Calculated properties

According to r²SCAN, Zn incorporated on the Ir sublattice (Zn_Ir) in rutile-type iridium(IV) oxide (1 out of 8) has a density of electronic states g(E) within roughly 0.4 eV on either side of the Fermi level of 0.468 states/eV per atom.
According to LDA, CoAuAgSn2 (P3m1) has a density of electronic states g(E) within roughly 0.4 eV on either side of the Fermi level of 0.481 states/eV per atom and a maximum site-projected spin moment of 0.001 μB.
According to r²SCAN, TaWSi4 (C2/m) has a density of electronic states g(E) within roughly 0.4 eV on either side of the Fermi level of 0.232 states/eV per atom.
According to MS-PBEl, tetrataenite (NiFe) has a density of electronic states g(E) within roughly 0.4 eV on either side of the Fermi level of 0.641 states/eV per atom, a spin polarization near EF of -51.19 % and a maximum site-projected spin moment of 2.798 μB. When Fe0.5Ni0.5 (alloy, Fm-3m) is measured, the ordered moment is 2.54 μB (single crystal, for Fe, 300 K, disordered, neutron scattering).
According to r²SCAN+D3(BJ), Y3CuAg2 (P4/mmm) (remark: doubtful) has a density of electronic states g(E) within roughly 0.4 eV on either side of the Fermi level of 0.666 states/eV per atom.
At the SCAN+rVV10 level, a 2D sheet of SnAsTe3 shows a density of electronic states g(E) within roughly 0.4 eV on either side of the Fermi level of 0.432 states/eV per atom.
At the r²SCAN+SOC level, Pt substituting for Cu in Ca3Cu4Ga4 (I-43m) (1 in 16) shows a density of electronic states g(E) within roughly 0.4 eV on either side of the Fermi level of 0.427 states/eV per atom.
According to BEEF-vdW, Ca2TiPt3Si4 (C222) has a density of electronic states g(E) within roughly 0.4 eV on either side of the Fermi level of 0.486 states/eV per atom.
According to HSE06, orthorhombic MnAl6 has a density of electronic states g(E) within roughly 0.4 eV on either side of the Fermi level of 0.213 states/eV per atom.
According to r²SCAN, a neutral native Pt interstitial (Pt_i) in La3RhPt2Sn3 (P31m) (cell size N_atoms = 27) has a density of electronic states g(E) within roughly 0.4 eV on either side of the Fermi level of 0.392 states/eV per atom.
At the PBEsol level, Ir3B2 (Fdd2) shows a density of electronic states g(E) within roughly 0.4 eV on either side of the Fermi level of 0.580 states/eV per atom.
According to LDA, Fe3NiGa12 (Amm2) has a density of electronic states g(E) within roughly 0.4 eV on either side of the Fermi level of 0.376 states/eV per atom and a maximum site-projected spin moment of 0.000 μB.
At the PBEsol level, Bi incorporated on the Sb sublattice (Bi_Sb) in YZrSb (I4/mmm) (1 out of 10) shows a density of electronic states g(E) within roughly 0.4 eV on either side of the Fermi level of 0.901 states/eV per atom.
According to r²SCAN+rVV10, Zr incorporated on the Al sublattice (Zr_Al) (site 2 of 3) in FeAl6 (Cmcm) (1 out of 24) has a density of electronic states g(E) within roughly 0.4 eV on either side of the Fermi level of 0.337 states/eV per atom.
According to HSE06, Ag incorporated on the Pt sublattice (Ag_Pt) (site 1 of 3) in Ba2Pt4Ga3Sb (C222) (1 out of 12) has a density of electronic states g(E) within roughly 0.4 eV on either side of the Fermi level of 0.316 states/eV per atom.
At the HSE06 level, CoSi (P21/c) shows a density of electronic states g(E) within roughly 0.4 eV on either side of the Fermi level of 0.107 states/eV per atom.
At the PBEsol level, Cu incorporated on the Ni sublattice (Cu_Ni) in Mo4Ni3 (P6/mmm) (8.33% Cu doping) shows a density of electronic states g(E) within roughly 0.4 eV on either side of the Fermi level of 1.100 states/eV per atom.
At the r²SCAN+rVV10 level, Hf incorporated on the Al sublattice (Hf_Al) in B2 cobalt monoaluminide (12.5% Hf doping) shows a density of electronic states g(E) within roughly 0.4 eV on either side of the Fermi level of 0.378 states/eV per atom, a spin polarization near EF of 52.43 % and a maximum site-projected spin moment of 0.364 μB.
At the LDA level, P incorporated on the C sublattice (P_C) in CV2 (P-3m1) (1 out of 9) shows a density of electronic states g(E) within roughly 0.4 eV on either side of the Fermi level of 0.675 states/eV per atom.
At the PBEsol level, Ag incorporated on the Hf sublattice (Ag_Hf) in HfNi2Si2 (I4/mmm) (1 out of 5) shows a density of electronic states g(E) within roughly 0.4 eV on either side of the Fermi level of 0.538 states/eV per atom.
According to rev-vdW-DF2, AgSn2InTe4 (P2/m) has a density of electronic states g(E) within roughly 0.4 eV on either side of the Fermi level of 0.379 states/eV per atom.
According to PBEsol, HfTiZr2Co2Si4 (C222) (remark: doubtful: it relaxed to a cell whose proportions differ from the given one's by over 8%) has a density of electronic states g(E) within roughly 0.4 eV on either side of the Fermi level of 0.833 states/eV per atom, a spin polarization near EF of 13.68 %, a G_VRH of 47.07 GPa, a Young's modulus (Voigt–Reuss–Hill average) of 128.1 GPa, a maximum phonon frequency at Γ (simulation cell) of 513.2 cm-1 and a maximum site-projected spin moment of 0.710 μB.
At the HSE12s level, a neutral Mo antisite on the Nb site (Mo_Nb) in Nb2V5Mo5 (C2/m) (cell size N_atoms = 36) shows a density of electronic states g(E) within roughly 0.4 eV on either side of the Fermi level of 0.715 states/eV per atom.
According to HSE06, a neutral Sc antisite on the Ir site (Sc_Ir) in Sc2IrO6 (P4_2/mnm) (cell size N_atoms = 36) has a density of electronic states g(E) within roughly 0.4 eV on either side of the Fermi level of 0.155 states/eV per atom.